bare (101)-oriented anatase TiO<sub>2</sub> substrate, ordered monolayer of the amine C12H27N (R-NH2 → RNH2*, R = dodecyl), 2.58 molecules per square nanometre, with 1 in the computational cell; optB88-vdW on rev-vdW-DF2 geometries (remark: this kind of calculation missed its lab check; such changes were mostly too negative); ΔWF upon coating (vacuum-level offset, band bending not included): -1.84 eV
OH-terminated amorphous HfO<sub>2</sub> (6.7 OH nm⁻²), reaction [C4H9S]* + HfCp(NMe2)3 → NMe2* + [C4H9S]Hf(C5H5)(NMe2)2 (HfCp(NMe2)3 = (cyclopentadienyl)tris(dimethylamido)hafnium) at a full inhibitor layer of butanethiol (bound by BuSH + OH* → C4H9S* + H2O; 3.3 per nm²), less one molecule per cell,, 1.19 nm² periodic slab, gas held at 10 Pa; transition-state theory on rev-vdW-DF2//r2SCAN+rVV10 (remark: not checked against measurements; from a constrained structure, not a true saddle; in the adsorbed product the ligand only bridges to the surface; one patch of a glass that a learned potential made; the constraint may raise the top; the products lie above the transition state; the separated products may be too high; with estimated vibrations); log10 of the net rate per site in s⁻¹ at 150 °C, ignoring competing reactions: -13.6; log10 of the net rate per site in s⁻¹ at 250 °C, ignoring competing reactions: -11.7; log10 of the net rate per site in s⁻¹ at 350 °C, ignoring competing reactions: -10.4
diffusion of the interstitial H in bulk CsCl-type IrAl; RPBE (remark: not checked against measurements); migration barrier E<sub>m</sub>: 0.55 eV
amorphous indium gallium zinc oxide with an atomic ratio of In:Ga:Zn = 1:1:2, O atom (bonded to 2 In and 2 Zn; 3.05 Å from the defect) (the higher in shift of 2 such) at an O vacancy (charge 0; the missing O was bonded to 1 In, 1 Ga and 2 Zn; nearest metals In at 1.5 Å, Zn at 2.2 Å, Zn at 2.3 Å, Ga at 2.7 Å and Zn at 3.5 Å); DFT (r2SCAN) (remark: not checked against measurements; a learned potential made the glass; with the core hole its sign may differ); O 1s BE shift (initial state only) vs. mean O BE of the defect-free film: 0.47 eV; initial-state chemical shift of the O 1s XPS binding energy from the same atom's defect-free value: -0.03 eV
zirconium disilicide (Cmcm, No. 63), Ti substitutional on Zr; RPBE (remark: not checked against measurements); relative formation energy of Ti (most stable site = 0) under extreme Zr-rich conditions, at which a native defect forms at no energy cost: 0.39 eV; relative formation energy of Ti (most stable site = 0) under extreme Si-rich conditions, at which a native defect forms at no energy cost: 0.00 eV; relative formation energy of Ti (most stable site = 0) at chemical potentials midway between the two limits: 0.00 eV
aluminium nitride (F-43m, No. 216), slip by 1/2[110] on the (001) plane, d = 1.09 Å between the atomic planes on either side of the cut; LDA on r2SCAN geometries (remark: not checked against measurements); γ<sub>us</sub> (normal and lateral relaxation): 4838 mJ/m²
amorphous indium gallium zinc oxide with an atomic ratio of In:Ga:Zn = 1:4:1, O atom (bonded to 1 In and 2 Ga; 2.81 Å from the defect) at interstitial H (charge +1; as a hydroxyl; nearest metals Ga at 2.5 Å, In at 2.7 Å, Ga at 2.8 Å, In at 3.1 Å and Ga at 3.2 Å); DFT (r2SCAN) (remark: such values missed their lab check; a learned potential made the glass); oxygen-17 quadrupolar coupling C_Q: 6.03 MHz; asymmetry parameter of the nuclear quadrupole interaction: 0.28
Si(001)-(2×1):H surface, apart from the reacting sites, reaction GeH3* + H* → GeH2* + H2(g) (elimination from an adsorbed fragment; the group's H leaves with the other site's H) at the two atoms of one dimer (Ge-GeH3 and Ge-H), 2.36 nm² surface cell; RPBE//r2SCAN+rVV10 (remark: not checked against measurements; may be too high, as the path was followed without spin; the path's product lies well above the lowest); ΔE‡_rev (adsorbed products): 0.02 eV; max(E<sub>j</sub> − E<sub>i</sub>) over all states i and later states j of the reaction path, including the desorbed state: 1.84 eV
otherwise H-covered diamond(001)-2×1, reaction CH3* → CH3(g) (desorption of a radical) at a surface C atom, neighbouring C capped by H, 1.01 nm² simulation cell; r2SCAN+rVV10 (remark: not checked against measurements); calculated desorption energy: 3.77 eV
[Fe(C<sub>5</sub>H<sub>9</sub>NO<sub>2</sub>)(OH)(H<sub>2</sub>O)<sub>4</sub>]²⁺ complex in water, octahedral, sextet, ligand bound by 1 carboxyl O, protonated at amine N; ligand, in any protonation state: L-prolinate; B3LYP-D4/C-PCM with 12 explicit outer waters; average distance from iron to the coordinated carboxyl oxygen: 2.028 angstrom; mean bond length ⟨Fe–OH⟩: 1.880 angstrom; d<sub>avg</sub>(Fe–OH₂): 2.106 angstrom; number of H-bonds donated to outer-shell waters: 9; count of accepted hydrogen bonds from outer-sphere water: 4
wurtzite gallium(III) nitride (P6<sub>3</sub>mc, No. 186), Mo substitutional on Ga, lowest-energy configuration for each charge state; DD-r2SCAN (remark: not checked against measurements); relaxation volume of the defect with charge +1, electron chemical potential at the VBM: 4.8 Å³; defect relaxation volume in charge state +1 at E<sub>F</sub> = E<sub>CBM</sub>: 10.9 Å³; change in formation energy per unit tensile biaxial strain in the (001) plane for charge state +1 with the Fermi level at the valence band maximum: -156 meV/%; formation energy change per unit tensile strain under [100] uniaxial stress, q = +1, E<sub>F</sub> at the valence band maximum: -53 meV/%
gas-phase ion-pair dissociation e⁻ + IrBr<sub>3</sub> → IrBr<sub>2</sub>⁺ + Br⁻ + e⁻; CCSD(T)//ωB97X-D3(BJ) (remark: not checked against measurements; a ground state's spin is unsure); thermochemical threshold at 0 K: 8.41 eV
CO adsorbed on the clean Cu<sub>2</sub>O(111) surface, adsorbed without dissociation, 0.81/nm²; ωB97M-V//r2SCAN+rVV10 (remark: distant slab atoms move, so it may depend on the cell's size; the surface is metastable, as it has a lower form); E<sub>ad</sub> (negative values indicate attraction to the surface): -1.26 eV
gas-phase reaction Al(N(CH3)2)2(dmap) → Al(CH3N(CH3)CH2CH(CH2)O)(N(CH3)2) + HN(CH3)2, dmap: 1-dimethylamino-2-propoxide; transition-state theory on CCSD(T)//PBE0-D3(BJ) with Lindemann falloff (remark: the same calculation in ωB97M-V missed its lab check on main-group rates); log10 k (s⁻¹) at 300 °C in 100 Pa N<sub>2</sub>: -7.7
ZrCl4 adsorbed on bare hexagonal La2O3(0001), coverage 0.83 per nm², intact; rev-vdW-DF2//r2SCAN+rVV10 (remark: not checked against measurements); E<sub>ad</sub> (negative values indicate attraction to the surface): -2.43 eV
intact Zr–O bond near the amorphous ZrO<sub>2</sub>/amorphous SiO<sub>2</sub> interface, 2.1 Å into the amorphous ZrO2 from interface 1, total charge 0, reaction: Zr-O + H2O → Zr-OH + H-O; HISS (remark: one path at one site in one model; the bonds that change differ from those named; an end point may not be fully relaxed; may include a change elsewhere in the stack; the path dips below its end; not checked against measurements); ΔE<sub>rxn</sub>: 1.55 eV